Simulation summary

compound, space group, functional, remark, formation enthalpy [eV atom⁻¹]
CoCu4Nb, #216, MS1, "doubtful: a missing or small moment may come from starting with too little spin, or none", 0.09
AgV, #11, PBEsol, -, 0.20
WAs2, C2/m, RPA@r2SCAN, -, 0.48
Mg2P4Sr3, #12, PBEsol, -, -0.98
AsCs2PSr2, #99, LDA, -, -0.95
tetragonal scheelite bismuth orthovanadate, -, HSE06, -, -2.00
Zr2RuGe2, P4/mbm, BEEF-vdW, -, -0.72
CdSZr3, #63, r2SCAN+D3(BJ)-ATM, -, -0.85
ScPt2Ga, Cmcm, r2SCAN, doubtful: it includes the strain energy of another functional's geometry, -1.11
Ag2HgS3SiTe, #8, PET-OMAD-S (machine-learned potential), -, -0.27
GaAl3PSb3, R3m, PET-OMAD-S (machine-learned potential), -, -0.14
Ba6O8Zr, #225, SevenNet-l3i5 (machine-learned potential), -, -2.70